Task: estimate the ωB97M-V/SMD//B3LYP-D4 with 12 explicit outer waters result for the complexation equilibrium [Ni(C$_{3}$H$_{2}$O$_{4}$)(H$_{2}$O)$_{4}$](aq) + C$_{3}$H$_{2}$O$_{4}$²⁻(aq) ⇌ [Ni(C$_{3}$H$_{2}$O$_{4}$)$_{2}$(H$_{2}$O)$_{2}$]²⁻(aq) + 2 H$_{2}$O (ligand, in any protonation state: malonate) (remark: this method missed its lab check; the method's mean absolute error on like measurements is 1.8 log units).
Answer: log K for binding at 25 °C 2.8 and ΔG° of reaction at 25 °C -16.1 kJ mol⁻¹